Computed values

We ran DFT (r2SCAN) on Ba2V3O9 (P21) (uniaxial strain ε = +2.25% along [001]) and found that its longest distance from V to its first shell of neighbours is 1.825 Å.